DFT results

Crystal & Symmetry & Case & Theory & Formation energy from the elements [eV/atom] \\
\hline
SmErO3 & Pnma & - & r2SCAN & -3.8 \\
UTc2Ni & P4/mmm & - & r2SCAN & -0.2 \\
Ga3SiCN3 & Pm & - & HSE06+D3 & -0.6 \\
Zr2ZnAl3 & R-3m & - & r2SCAN & -0.6 \\
NdIr2Ge2 & P4/nmm & - & r2SCAN & -0.9 \\
W16O & P-4m2 & ISPIN = 1 & r2SCAN & 0.0 \\
Suzuki-type Li6MgCl8 & - & - & r²SCAN+rVV10 & -2.1 \\
LiBaSrReN4 & P21/m & ISPIN = 1 & r2SCAN & -1.0 \\
CuC2O2N4H & P212121 & - & r²SCAN+rVV10 & 0.0 \\
Hf4NbN5 & I4/m & - & PBEsol & -1.7 \\
Y3InN2 & P63/mmc & - & r2SCAN & -1.5 \\
PaMoO5 & C2/c & - & r2SCAN & -2.9 \\
Sr3La(CN2)2F5 & Cm & - & r²SCAN+rVV10 & -2.6 \\
TiZn4 & Imma & - & PBEsol & -0.2 \\
Y4MgCdGe4 & P4/mbm & - & r2SCAN & -0.8 \\
Zr4N5 & C2/m & - & r2SCAN & -1.8 \\